{"formula": "HIO3 (iodic acid)", "sg": "P212121, orthorhombic", "case": "hole transport", "xc": "HSE06+SOC", "thermopower at 300 K for a doping level of 1e+18 cm⁻³ [μV K⁻¹]": 621, "thermopower at 300 K for a doping level of 1e+19 cm⁻³ [μV K⁻¹]": 424, "thermopower at 300 K for a doping level of 1e+20 cm⁻³ [μV K⁻¹]": 240, "thermopower at 300 K for a doping level of 1e+21 cm⁻³ [μV K⁻¹]": 95}
{"formula": "Ba2SrS3 (barium strontium sulfide)", "sg": "P-3m1, trigonal", "case": "hole transport", "xc": "HSE06+SOC", "thermopower at 300 K for a doping level of 1e+18 cm⁻³ [μV K⁻¹]": 556, "thermopower at 300 K for a doping level of 1e+19 cm⁻³ [μV K⁻¹]": 360, "thermopower at 300 K for a doping level of 1e+20 cm⁻³ [μV K⁻¹]": 183, "thermopower at 300 K for a doping level of 1e+21 cm⁻³ [μV K⁻¹]": 85}
{"formula": "diindium pentatelluride(I)", "case": "hole transport", "xc": "r2SCAN+SOC", "remark": "The undoped crystal's own electrons and holes change the coefficient by 10 μV/K or more up to 10¹⁸ per cm³ at 900 K, and the second set's often at heavier doping and lower temperature too. Those values hang on the gap, and on giving electrons and holes the same relaxation time. r2SCAN usually makes a gap too narrow. HSE06 gives these bands a gap of 1.22 eV", "thermopower at 300 K for a doping level of 1e+18 cm⁻³ [μV K⁻¹]": 574, "thermopower at 300 K for a doping level of 1e+19 cm⁻³ [μV K⁻¹]": 377, "thermopower at 300 K for a doping level of 1e+20 cm⁻³ [μV K⁻¹]": 192, "thermopower at 300 K for a doping level of 1e+21 cm⁻³ [μV K⁻¹]": 45}
{"formula": "Al2GeTe", "sg": "I-42d, tetragonal", "case": "hole transport", "xc": "r2SCAN+SOC", "thermopower at 300 K for a doping level of 1e+18 cm⁻³ [μV K⁻¹]": 424, "thermopower at 300 K for a doping level of 1e+19 cm⁻³ [μV K⁻¹]": 250, "thermopower at 300 K for a doping level of 1e+20 cm⁻³ [μV K⁻¹]": 127, "thermopower at 300 K for a doping level of 1e+21 cm⁻³ [μV K⁻¹]": 48}